Simulation summary

According to PBE, alpha-Zn3P2 (-1% uniaxial strain along [110]) has a computed direct band gap of 0.277 eV. When unstrained Zn3P2 (P42/nmc) is measured, the band gap is 1.5 eV (300 K, direct). According to PBEsol, rhombohedral copper zinc oxide CuZn4O5 (No. 160) has a ΔEf of -1.26 eV/atom. At the r2SCAN+D3(BJ) level, MoSnSi (P3212) (remark: doubtful: the gap is so narrow that the bands may be inverted) shows a hole eff. mass (directional harmonic avg.) of 0.629 m_0. According to r2SCAN, monoclinic Ti-Cu-Al compound Ti3CuAl2 (No. 10) (+6.75% shear strain between [001] and [010]) has a near-Fermi-level density of states (DOS, window half-width ≈ 0.4 eV) of 0.888 states/eV per atom.